Simulation summary

Compound	Symmetry	Method	Shear modulus [GPa]	Young's modulus [GPa]	Poisson ratio	Density [g/cm³]	Hydrostatic bulk modulus [GPa]	Universal anisotropy index
orthorhombic Sr4MnTiO8	No. 65	r²SCAN+U	84.1	210	0.25	5.23	139	0.08